Ra2TlTaO6 (space group Fm-3m), (110)-oriented surface, 12.0 Å film by HSE12s → calculated energy band gap 2.15 eV
Li2CdSiS4 (space group I-4) by DFT-r2SCAN → calculated energy band gap 3.74 eV; vs experiment: Li2CdSiS4 (orthorhombic, Pmn21): band gap = 3.76 eV